DFT results

interstitial oxygen near the interface between amorphous SiO2 and the underlying amorphous InGaZnO4, z = 1.1 Å into a-InGaZnO4 (z = 0 at interface 2), nearest bonded atoms 3 In at q = +2, 1 Ga and 2 Zn at q = -2
functional: TASK
remark: one site in one model; a metastable level in HSE06; the glass itself may hold the carrier; the defect moves or rebonds away from this site; the same calculation in HSE06 missed its lab check
thermodynamic charge-state transition energy (0/-1) measured from the valence band top of amorphous InGaZnO4: 0.83 eV